PBEsol predicts that tetragonal AuCo2MnN (#123) has a volume of 11.1 Å³ per atom.
PBEsol predicts that cubic AgBr4Cu3 (#215) has a longitudinal speed of sound in a polycrystal of 3.294 km/s, a transverse speed of sound in a polycrystal of 1.192 km/s and an elastic Debye temperature of 140.8 K.
PET-OMat-S (machine-learned potential) gives monoclinic S4VW2 (#12) a volume of 16.2 Å³ per atom.
PBEsol predicts that monoclinic CdS2Te2Zn3 (#6) (remark: without LO-TO splitting) has a top optical phonon of 298 cm⁻¹.
PBEsol gives tetragonal Ag2BaGa2 (#139) a density of states within about 0.2 eV of the Fermi level of 0.590 states/eV per atom, a shear modulus (Hill average) of 20.52 GPa, a Young's modulus (Hill average) of 55.24 GPa, an elastic constant C11 of 108.9 GPa, an elastic constant C12 of 19.73 GPa and an elastic constant C13 of 49.11 GPa.
HSE06 predicts that tetragonal CoRbSe2 (#119) (remark: doubtful) has a mean Fermi velocity of 5.380 10⁵ m/s.
r2SCAN gives orthorhombic BaCaSb2Zn (#36) a volume of 31.7 Å³ per atom.
LDA gives tetragonal AlO (#139) a calculated band gap of 2.60 eV.
vdW-DF2 gives La3H2FCl6 (Cm) a calculated band gap of 3.72 eV.
Stillinger-Weber (force field) gives monoclinic Cd2HgSeTe2 (#8) (+2.25% shear strain between [001] and [010]) an energy relative to the unstrained cell of 1.222 meV/atom and a shear stress of 0.545 GPa.
MACE-MPA-0 (machine-learned potential) gives orthorhombic LaSiZn (#74) a shear modulus (Hill average) of 40.23 GPa, a Young's modulus (Hill average) of 100.8 GPa, a Poisson's ratio (Hill average) of 0.253, a longitudinal speed of sound in a polycrystal of 4.622 km/s, a transverse speed of sound in a polycrystal of 2.659 km/s and an elastic Debye temperature of 310.9 K.
HSE06 predicts that orthorhombic Ca2FeO3 (#71) (remark: not the ground state) has a volume of 12.5 Å³ per atom.
HSE06 gives monoclinic Pt3Sn4 (#12) a volume of 20.6 Å³ per atom.
rev-vdW-DF2+U gives tetragonal ErFe2Si2 (#139) (+1% biaxial strain in the (001) plane) a net moment of 0.58 μB per atom.
HISS predicts that cubic Au2In (#227) has a calculated band gap of 0.00 eV.
r2SCAN+rVV10 predicts that tetragonal MoNNb (#129) (+2% biaxial strain in the (001) plane) has a density of states within about 0.2 eV of the Fermi level of 0.335 states/eV per atom, an energy relative to the unstrained cell of 19.90 meV/atom and a mean in-plane stress, positive in tension of 12.42 GPa.